Simulation summary

1. vanadium at the (10-12)[1-210] symmetric tilt grain boundary in hcp ruthenium, A = 0.69 nm² per solute: DFT-r2SCAN (remark: not checked against measurements) free-surface segregation energy from a substitutional site in bulk Ru (negative if bound) (solute left where the cleavage finds it) -0.09 eV